Calculated properties

Cs₃InSb₂ in C2/m
functional: DFT-r2SCAN
shear modulus: 4 GPa
elastic modulus: 11 GPa

(110) CaGeN₂ surface in Pna2₁
functional: DFT-r2SCAN
remark: may be polar
γ_surf: 1.49 J m⁻²

CuCd₂AlTe₄ in I4̄
functional: r²SCAN+rVV10
net spin moment: 0.00 μB/atom

BeGeN2 in I-42d, temperature: 300
functional: DFT-r2SCAN
c-axis lattice thermal conductivity at 300 K from the Boltzmann transport equation with r2SCAN: 88.35 W/m-K

Sr₂OsMoO₆ in P2₁/c
functional: r²SCAN+U
computed energy gap: 0.82 eV

Zr5IrSb3 in P63/mcm
functional: DFT-r2SCAN
crystallographic density Dx: 8.75 g cm⁻³
energy above the convex hull of competing phases: 37 meV/atom
atomization energy per atom: 5.64 eV atom⁻¹
N(EF): 0.82 per eV per atom

Re2RuOs in P-6m2
functional: DFT-r2SCAN
TDDFT reflectance at 58.4 nm: 44.8 %
TDDFT reflectance at 30.4 nm: 0.65 %
TD-DFT optical penetration depth δp at λ = 58.4 nm: 3.8 nm
TD-DFT optical penetration depth δp at λ = 30.4 nm: 26.3 nm

ordered MgSn₀.₅Ge₀.₅Sb₂ in I4̄
functional: DFT-r2SCAN
compression modulus: 43 GPa